Simulation summary

With HSE12s, we obtain for a (110) slab of Ir3Rh2 (space group I4/mmm, No. 139) (7.6 Å thick film) a density of states within about 0.2 eV of the Fermi energy of 1.236 states/eV per atom.
Calculations on a (11-20) slab of CoCu6Al (space group R-3m, No. 166) (8.0 Å thick film) with DFT (r2SCAN) yield a density of states within about 0.2 eV of the Fermi energy of 0.357 states/eV per atom, a spin polarisation near the Fermi level of -15.78 % and a largest on-site spin moment of 1.943 μ_B.
With HISS, we obtain for a (101) slab of Mg2Au2Ag (space group P4/mbm, No. 127) (11.9 Å thick film) a density of states within about 0.2 eV of the Fermi energy of 0.280 states/eV per atom.
Calculations on a (10-10) slab of Ti4Ir3 (space group P6_3/m, No. 176) (12.9 Å thick film) with r2SCAN+SOC yield a density of states within about 0.2 eV of the Fermi energy of 0.694 states/eV per atom.
Calculations on Ti (space group R-3m) with DFT (r2SCAN) yield a density of states within about 0.2 eV of the Fermi energy of 1.086 states/eV per atom and an average Fermi velocity of 2.964 10⁵ m/s.
With SG4, we obtain for a (100) slab of AuAg5Zn6 (space group C2/m, No. 12) (6.8 Å thick film) (remark: doubtful: the k-mesh, or the interpolation on it, may be too coarse) a density of states within about 0.2 eV of the Fermi energy of 0.396 states/eV per atom.
With DFT (r2SCAN), we obtain for a (110) slab of Y4IrAg3 (space group P4/mmm, No. 123) (4.9 Å thick film) a density of states within about 0.2 eV of the Fermi energy of 0.766 states/eV per atom.
Calculations on the (10-11) surface of Ba4Zn2In (space group R-3m) (9.8 Å film) with DFT (r2SCAN) yield a density of states within about 0.2 eV of the Fermi energy of 0.805 states/eV per atom.
Calculations on a (100) slab of IrAu2Zn5 (space group I4/mmm, No. 139) (8.0 Å thick film) with SOGGA yield a density of states within about 0.2 eV of the Fermi energy of 0.279 states/eV per atom.
With hybrid DFT (HSE06), we obtain for a thin (110)-oriented layer of Ta3Cr (t ≈ 9 Å, outermost Cr atoms replaced with Mo) a density of states within about 0.2 eV of the Fermi energy of 0.709 states/eV per atom.
With hybrid DFT (HSE06), we obtain for a (001) slab of CaMg4Ag2 (space group P4_2/mnm, No. 136) (9.1 Å thick film) (remark: doubtful) a density of states within about 0.2 eV of the Fermi energy of 0.230 states/eV per atom.
With r2SCAN+SOC, we obtain for La4YAu5 (space group P4/mmm) a density of states within about 0.2 eV of the Fermi energy of 0.714 states/eV per atom.
Calculations on a thin (100)-oriented layer of La2AgSn2 (~8 Å thick, indexed on the ordered crystal's axes) with hybrid DFT (HSE06) yield a density of states within about 0.2 eV of the Fermi energy of 0.594 states/eV per atom.
Calculations on a (110) slab of Ba5AuAg4 (space group P4/mmm, No. 123) (11.3 Å thick film) with DFT (PBEsol) yield a density of states within about 0.2 eV of the Fermi energy of 0.986 states/eV per atom.
Calculations on a (110) slab of D03 Fe3Ge (6.0 Å thick film) with DFT (r2SCAN) yield a density of states within about 0.2 eV of the Fermi energy of 0.660 states/eV per atom and a largest on-site spin moment of 2.907 μ_B.
Calculations on Pd2Au2Ag3 (space group C2/m) with DFT-LDA yield a density of states within about 0.2 eV of the Fermi energy of 0.317 states/eV per atom.
Calculations on a (110) slab of Mg3Zn2In (space group P4/mmm, No. 123) (9.2 Å thick film) with LDA (VWN) (remark: doubtful) yield a density of states within about 0.2 eV of the Fermi energy of 0.477 states/eV per atom.
Calculations on YPt3As (space group I4mm) with hybrid DFT (HSE06) yield a density of states within about 0.2 eV of the Fermi energy of 0.326 states/eV per atom.
With rev-vdW-DF2, we obtain for a (10-10) slab of Ti2C (space group P-3m1, No. 164) (10.5 Å thick film) a density of states within about 0.2 eV of the Fermi energy of 1.091 states/eV per atom.
With hybrid DFT (HSE06), we obtain for a (11-20) slab of LaRu (space group P6_3/mmc, No. 194) (4.9 Å thick film) a density of states within about 0.2 eV of the Fermi energy of 0.599 states/eV per atom.
Calculations on a two-dimensional (2D) nanosheet of NbPdTe2 (space group P2_1/c, No. 14) (1-layer slab) with rev-vdW-DF2 yield a density of states within about 0.2 eV of the Fermi energy of 0.523 states/eV per atom.
Calculations on a (110) slab of Fe5PtPd3Ni (space group P4mm, No. 99) (7.5 Å thick film) with hybrid DFT (HSE06) yield a density of states within about 0.2 eV of the Fermi energy of 0.316 states/eV per atom, a spin polarisation near the Fermi level of -14.30 % and a largest on-site spin moment of 3.584 μ_B.
With DFT (r2SCAN), we obtain for a (101) slab of ordered Hf2Ge0.5Si0.5 (space group P4/mcc, No. 124) (4.1 Å thick film) a density of states within about 0.2 eV of the Fermi energy of 0.967 states/eV per atom.
Calculations on a (110) slab of YAuAgIn (space group F-43m, No. 216) (4.9 Å thick film) with DFT (PBEsol) yield a density of states within about 0.2 eV of the Fermi energy of 0.571 states/eV per atom.
Calculations on the (101) surface of GdFe2B2 (space group I4/mmm) (6.7 Å film) with rev-vdW-DF2+U+SOC yield a density of states within about 0.2 eV of the Fermi energy of 0.504 states/eV per atom, a largest on-site spin moment of 6.836 μ_B and a maximum absolute m_orb over all atomic sites of 0.038 μ_B.
With HISS, we obtain for a (11-20) slab of SrCaAu2Ga2 (space group P-3m1, No. 164) (6.8 Å thick film) a density of states within about 0.2 eV of the Fermi energy of 0.589 states/eV per atom.
With DFT (r2SCAN), we obtain for a (010) slab of MnCoAlB2 (space group Amm2, No. 38) (5.8 Å thick film) a density of states within about 0.2 eV of the Fermi energy of 0.572 states/eV per atom.
With SCAN+rVV10, we obtain for a (100) slab of ZrMoN (space group P4/nmm, No. 129) (8.0 Å thick film) a density of states within about 0.2 eV of the Fermi energy of 0.658 states/eV per atom.
With DFT (r2SCAN), we obtain for a thin (110)-oriented layer of Zr2AsN (around 8 Å thick, {100} surface in the parent cubic setting) a density of states within about 0.2 eV of the Fermi energy of 0.481 states/eV per atom.
With DFT (PBEsol), we obtain for the (110) surface of Ta3Nb4Mn (space group P4/mmm) (11.3 Å film) a density of states within about 0.2 eV of the Fermi energy of 1.149 states/eV per atom.
With hybrid DFT (HSE06), we obtain for a thin (110)-oriented layer of HfPtNiIn (t ≈ 9 Å, outermost In atoms replaced with Sn) a density of states within about 0.2 eV of the Fermi energy of 0.447 states/eV per atom.
Calculations on a (110) film of V5Cr3 (about 8 Å thick, with Ti for the outermost Cr) with hybrid DFT (HSE06) (remark: doubtful) yield a density of states within about 0.2 eV of the Fermi energy of 0.804 states/eV per atom.